DFT results

| Compound | Space group | System | Method | Enthalpy relative to the P3m1 structure [meV/atom] |
|---|---|---|---|---|
| CoCu | Cmmm, No. 65 | at 2 GPa | MACE-MPA-0 (machine-learned potential) | 126.3 |